| crystal | space group | functional | result |
|---|---|---|---|
| Gd2ICl5 | Pm | r²SCAN+rVV10 shifted to the HSE06 gap | static refractive index n(0) 1.97; optical permittivity ε_opt 3.89; refractive index at 589 nm 2.02; long-wavelength refractive-index anisotropy 0.085; birefringence at a wavelength of 589 nm 0.095; Abbe's number 28 |
| 6H-Ba3LuO9Ru2 | - | r²SCAN shifted to the HSE06 gap | static refractive index n(0) 2.47; optical permittivity ε_opt 6.12; refractive index at 589 nm 2.48; long-wavelength refractive-index anisotropy 0.363; birefringence at a wavelength of 589 nm 0.891; direct optical absorption onset E_onset at 1 μm⁻¹ 1.66 eV |
| Ca4Se3Cl2 | C2/m | r²SCAN+rVV10 shifted to the HSE06 gap | static refractive index n(0) 2.01; optical permittivity ε_opt 4.03; refractive index at 589 nm 2.08; long-wavelength refractive-index anisotropy 0.077; birefringence at a wavelength of 589 nm 0.095; Abbe's number 20 |
| BrCl6Cs2Cu | #139 | r²SCAN+rVV10 shifted to the HSE06 gap | static refractive index n(0) 2.55; optical permittivity ε_opt 6.51; long-wavelength refractive-index anisotropy 0.491; birefringence at a wavelength of 589 nm 1.587; direct optical absorption onset E_onset at 1 μm⁻¹ 1.37 eV; calculated blueshift of the absorption onset from the bandgap 0.00 eV |